Computed values

SevenNet-0 (machine-learned potential) predicts that Rb2VPAs (Immm) has an energy of formation of -0.1 eV/atom.
PET-OMat-S (machine-learned potential) gives Cr4GaTlC2 (P-6m2) an energy of formation of 0.0 eV/atom.
PET-OMAD-S (machine-learned potential) gives InGa2As3 (Imm2) an energy of formation of -0.3 eV/atom.
DFT (PBE) predicts that LiNbS2 (P3m1) (remark: doubtful: it includes the strain energy of another functional's geometry) has an energy of formation of -1.2 eV/atom.
PET-OMat-S (machine-learned potential) predicts that tetragonal MoTiC (I-4m2, #119) has an energy of formation of -0.4 eV/atom.
DFT (PBE) gives orthorhombic ZnCdSnO3 (Imm2, #44) an energy of formation of -1.1 eV/atom.
PET-MAD-S 1.6 (machine-learned potential) predicts that monoclinic Cd4Be3SeTe6 (Cm, #8) has an energy of formation of -0.5 eV/atom.
RPBE gives CdGeCO (P3m1) (remark: doubtful: it includes the strain energy of another functional's geometry) an energy of formation of 0.5 eV/atom.